HSE06 gives SrCaAuAg (Amm2, no. 38) a density of states N(E) averaged over approximately E_F ± 0.2 eV of 0.494 states/eV per atom and a mean carrier speed at the Fermi energy of 5.706 10⁵ m/s.
SG4 gives Ca4CuZn (P4/mmm, no. 123) a density of states N(E) averaged over approximately E_F ± 0.2 eV of 0.953 states/eV per atom.
vdW-DF-cx gives Ti2PdAl3 (R-3m, no. 166) a density of states N(E) averaged over approximately E_F ± 0.2 eV of 0.906 states/eV per atom, a spin polarization ratio near the Fermi energy of -11.95 % and a highest spin moment of any atom of 0.540 Bohr magnetons.
r2SCAN+D3(BJ)+SOC predicts that La2Ag2O5 (C2/m, no. 12) (under 2 GPa pressure) has a density of states N(E) averaged over approximately E_F ± 0.2 eV of 0.263 states/eV per atom.
PBEsol predicts that TaPdGe2 (P4/nmm, no. 129) has a density of states N(E) averaged over approximately E_F ± 0.2 eV of 0.529 states/eV per atom, a G_H of 79.75 GPa, a polycrystalline Young's modulus (Hill) of 206.8 GPa, a second-order elastic constant C11 of 251.1 GPa, a second-order elastic constant C12 of 147.9 GPa and a second-order elastic constant C13 of 121.3 GPa.
LDA gives RhSn (P63/mmc) (on the lattice of RhBi) a density of states N(E) averaged over approximately E_F ± 0.2 eV of 0.445 states/eV per atom and a mean carrier speed at the Fermi energy of 6.798 10⁵ m/s.
HSE06 gives BaCaMg2 (P4/mmm) (on the lattice of BaSrMg2) a density of states N(E) averaged over approximately E_F ± 0.2 eV of 0.948 states/eV per atom and a mean carrier speed at the Fermi energy of 3.624 10⁵ m/s.
PBEsol predicts that AgCuAl2 (P63mc, no. 186) has a density of states N(E) averaged over approximately E_F ± 0.2 eV of 0.238 states/eV per atom.
PBEsol predicts that Hf2V3Ni (R-3m, no. 166) (in the unit cell of Ta2V3Ni) has a density of states N(E) averaged over approximately E_F ± 0.2 eV of 0.927 states/eV per atom.
OFR2 predicts that Ir2NiGa (P4/mmm) has a density of states N(E) averaged over approximately E_F ± 0.2 eV of 0.771 states/eV per atom and a mean carrier speed at the Fermi energy of 3.349 10⁵ m/s.
r2SCAN gives GeSi5C2 (Amm2, no. 38) (under 1.5 GPa pressure) a density of states N(E) averaged over approximately E_F ± 0.2 eV of 0.068 states/eV per atom.
r2SCAN predicts that Al3Au4Sn (Im-3m) has a density of states N(E) averaged over approximately E_F ± 0.2 eV of 0.394 states/eV per atom.